r2SCAN+rVV10 run on Cd2TlSbTe4 in R-3m finished: E_f = -0.3 eV per atom
r2SCAN run on Na6Cu9P8O32 in P-1 finished: gravimetric energy density as a cathode for Na-ion batteries = 509 Wh/kg
r2SCAN+rVV10 run on Li2CaC2O6 in R-3 finished: net spin moment = 0.0 μB/atom
PBE run on Ti2B in I4/mcm finished: volume per atom = 13 Å³/atom
r2SCAN run on BeEuGe in P6_3/mmc finished: net spin moment = 2.3 μB/atom
PBE run on CoCr5B4 in P4/m, treated as non-magnetic finished: compression modulus = 300 GPa
r2SCAN+rVV10 run on ReGaBeO6 in P2_1 finished: computed direct band gap = 3.99 eV
HSEsol run on HfFr2Cl6 in P-31m finished: computed E_gap = 5.6 eV
r2SCAN run on ScRuAl in Cmcm finished: volume per atom = 17 Å³/atom
r2SCAN run on BeSO4 in F-43m finished: net spin moment = 0.0 μB/atom
PBE run on BaLi in Cmcm finished: E_f = 0.0 eV per atom
PBE run on Ni3NbMg2Sb3 in I-4m2 finished: computed E_gap = 0.0 eV
r2SCAN run on Ga3InO3N2 in P6_3mc finished: compression modulus = 192 GPa
r2SCAN run on IrLa2Na in P4/mmm, treated as non-magnetic finished: D_calc = 6.29 g/cm³, E_coh = 4.37 eV per atom, DOS at the Fermi level = 0.97 per eV per atom
r2SCAN run on NiLiN in Pmc2_1 finished: D_calc = 3.46 g/cm³, energy relative to competing phases = 188 meV per atom, E_coh = 3.79 eV per atom
PBE run on Ni2ScSi5 in Cmmm finished: volume per atom = 15 Å³/atom
PBE run on Ti2BBi2 in P6_3/mmc finished: volume per atom = 22 Å³/atom
an independent-particle absorption spectrum (r2SCAN+rVV10, shifted to HSE06's gap) run on MgNa6Se3S in P6_3mc, gap: HSE06, wavelength: 589, thickness: 500 finished: Abbe value = 14.2
r2SCAN run on Ru2GaAl3 in C2 finished: E_f = -0.7 eV per atom
r2SCAN run on Mn2NaF5 in P-1 finished: net spin moment = 0.6 μB/atom
r2SCAN+rVV10 run on BaCuN in C2/c finished: rigidity modulus = 23 GPa, elastic modulus = 62 GPa
r2SCAN+rVV10 run on PuScS3 in Pnma finished: computed E_gap = 0.4 eV
r2SCAN run on Ca2Ir2Si in C2/c finished: compression modulus = 106 GPa
r2SCAN run on VRuSbO6 in P4_2nm finished: net spin moment = 0.0 μB/atom
HSEsol run on AlKS2 in Cmc2_1 finished: E_f = -1.4 eV per atom
r2SCAN+U run on WVO4 in Cmmm finished: D_calc = 7.58 g/cm³, energy relative to competing phases = -21 meV per atom
PBE run on Sm3B4N in R-3m finished: compression modulus = 150 GPa
HSE06 run on OsNiSr2O6 in I4/m finished: HSE06 band gap = 0.59 eV
PBE run on Nb2CaB6 in P6/mmm finished: volume per atom = 10 Å³/atom
r2SCAN run on BiPd6La in Fm-3m finished: D_calc = 11.49 g/cm³, E_coh = 4.36 eV per atom, DOS at the Fermi level = 0.461 per eV per atom
r2SCAN+rVV10 run on Cs2AgBiF6 in I4/m finished: net spin moment = 0.0 μB/atom
r2SCAN run on AuPO4 in C2/c finished: volume per atom = 14 Å³/atom